Crystal  Space group  Method  C44 [GPa]
Zn₂WGeO₆  #146  PET-OMAD-S (machine-learned potential)  41.40
ScGa2Al3N6  P3m1  MACE-MPA-0 (machine-learned potential)  55.87